Calculated properties

When As<sub>2</sub>Rh<sub>2</sub>Sr (space group I4/mmm) (r2SCAN-relaxed structure) is calculated with LAK, the average Fermi velocity is 5.33 ×10⁵ m/s.